First-principles data

TaCsN₂ (space group I4̄2d), (1 0 1) slab; r²SCAN+rVV10 (remark: may be polar); γ_surf 1.51 J/m2
Re₂ScO₆ (space group P2₁/c), (1 0 1̄) slab; r²SCAN+rVV10; vacuum work function 5.55 eV
pyrochlore cadmium pyroniobate; HSE06; theoretical min. direct gap 4.01 eV
Ge₃Te₄ (space group R3̄m); r²SCAN+rVV10; G 7 GPa; E-modulus 19 GPa
ThAu2 (space group P6/mmm); r2SCAN; equilibrium crystal shape (ECS) elongation 1; ECS flatness 1.34; largest {hkl} Wulff area fraction 49 %; ⟨γ⟩_Wulff 1.23 J/m2; energy of formation for a particle 5 nanometres in size -0.556 eV/atom; ECS sphericity 0.95
AlSrSiN₃ (space group P2₁); r2SCAN; r2SCAN electronic dielectric constant 4.56
CaCs₄Cl₆ (space group R3̄c); HSE06; theoretical min. direct gap 6.36 eV
Sc2GaS (space group P63/mmc); r²SCAN+rVV10; net magnetic moment μ 0.00 Bohr magnetons per atom
cobalt tellurite (space group Pnma); r2SCAN; net magnetic moment μ 0.00 Bohr magnetons per atom
Ag2HgSiTeSe3 (space group P1); G0W0@r²SCAN (with r²SCAN's spin-orbit coupling added); theoretical G0W0+SOC direct band gap 1.62 eV; theoretical energy difference between the lowest direct and fundamental quasiparticle gaps (G₀W₀ including spin–orbit coupling) 0.00 eV
Ga3SiCN3 (space group Pm); G0W0@r²SCAN, before the exciton; one-shot GW bandgap before subtracting the exciton binding energy 4.11 eV
Al₃Os (space group P4₂/mnm), (0 0 1) slab; r²SCAN+rVV10 (remark: may be polar); γ_surf 2.27 J/m2
PrKSe₂ (space group R3̄m), (101̄4) slab; r²SCAN+rVV10 (remark: 4f levels left out); ionization potential 4.91 eV
tantalum hemicarbide (space group R3̄m); r2SCAN; theoretical density 14.87 g/cm³; crystal binding energy relative to isolated atoms 8.37 eV/atom; density of states at the Fermi level 0.602 per eV per atom [expt.: Ta2C (P-3m1): density 15.1 g/cm³ (298 K); Ta2C (hexagonal): cohesive energy 8.58 eV per atom (atomization energy from thermochemical data at 298 K)]
Ag16BeAl8B7S31F (space group P1), no spin; B3LYP; formation enthalpy -0.74 eV/atom
orthorhombic stannous tungstate; r2SCAN; r2SCAN electronic dielectric constant 6.71